Computed values

## K4Na2BiAs (P-6m2)
r²SCAN+rVV10 shifted to the HSE06 gap results
refractive index at 589 nm (across c): 3.57
refractive index at 589 nm (along c): 3.21

## tetragonal LaPaGe2O8 (I-4m2, tetragonal)
r2SCAN results
energy above hull: 54 meV/atom
cohesive energy: 6.25 eV/atom
density: 6.35 g/cm³
formation energy with spin-orbit coupling: -2.856 eV/atom

## monoclinic C16H10I2O2 (C2/c, monoclinic)
r²SCAN+rVV10 results
electron effective mass: 1.50 electron masses

## Ca2PbSnCl8 (P2/m)
r²SCAN+rVV10 results
electron density of states mass: 1.3 m_e
effective density of conduction states at 300 K: 3.6e+19 per cm³
distance to the next conduction band: 0.43 eV
hole mass: 1.8 m_e
hole density of states mass: 2.7 m_e
effective density of valence states at 300 K: 1.1e+20 per cm³

## monoclinic WOF3 (C2/m, monoclinic)
r²SCAN+U+rVV10 results
magnetic moment: 0.00 μB per atom

## orthorhombic GeS2 (Ibam, orthorhombic)
r²SCAN+rVV10 shifted to the HSE06 gap results
refractive index at long wavelengths: 2.20
electronic permittivity: 4.82
refractive index at 589 nm: 2.28
birefringence at long wavelengths: 0.284
birefringence at 589 nm: 0.306
Abbe number: 20
expt.: GeS2 (amorphous): refractive index = 2.2 (at 589 nm)

## tetragonal Yb2SnGe2 (P4/mbm, tetragonal)
r2SCAN results
permittivity at 633 nm (ε1): 1.9
permittivity at 633 nm (ε2): 24

## LiCoP2O7 (P21)
r²SCAN+U results
distance to the next valence band of its spin: 0.05 eV

## hexagonal NiPdSi (P-62m, hexagonal)
HSE06 results
calculated band gap: 0.00 eV

## La2InSi2 (P4/mbm)
r2SCAN results
elastic constant (C11): 76.9 GPa
elastic constant (C12): 42.2 GPa
elastic constant (C13): 54.8 GPa
elastic constant (C33): 123 GPa
elastic constant (C44): 58.5 GPa
elastic constant (C66): 47.7 GPa

## orthorhombic Sc6NiCu5 (Cmmm, orthorhombic)
r2SCAN results
volume: 16.7 Å³ per atom

## monoclinic Zr3C2 (C2/m, monoclinic)
r2SCAN results
unscreened plasma energy of free electrons: 3.49 eV
least unscreened plasma energy over polarisations: 2.91 eV
lowest plasmon: 16.85 eV
sunlight absorbed by an opaque piece: 53 %
daylight through a 10 nm film: 33 %
width of hyperbolic range: 0.00 eV